Simulation summary

Task: estimate the r2SCAN+rVV10 result for CdPb₂S₃ (100) in Imm2 (8.4 Å film).
Answer: electron affinity 3.5 eV

Task: estimate the r2SCAN result for Cu₂Ga₂LaMg in C2/m.
Answer: density of states within about 0.4 eV of the Fermi level 0.532 states/eV per atom

Task: estimate the HSE06 result for Na2B2Se7 in P-1.
Answer: lattice constant a 6.823 Å, lattice constant b 8.236 Å and lattice constant c 11.10 Å

Q: What does r2SCAN give for an antimony atom occupying a selenium lattice site (Sb_Se) (next to 3 Pt) in PtS₆Se₂Sn₃ in P3m1 (1 in 6) (remark: doubtful)?
A: The net spin moment of the cell is 0.125 μB and the largest spin moment on one atom is 0.021 μB.